First-principles data

| Crystal | System | Method | Remark | Core-level Zn 2p3/2 binding energy (from the vacuum level of the adsorbate-free surface, calibrated to one measured line) [eV] |
|---|---|---|---|---|
| clean (10-10) surface of wurtzite ZnO | surface Zn atom (bonded to 3 O, and to F of the adsorbate; 0.1 Å above the adsorbate-free surface's top heavy atom; one of 2 alike) beside the adsorbed product of the step WF6 → WF5* + F*, adsorption density 0.75 nm⁻² | HSE06 ΔSCF on r²SCAN+rVV10 geometries | its lab check passed, but had no case like this; its calibration, in a metal, may not carry over; the product may have lower forms | 1027.01 |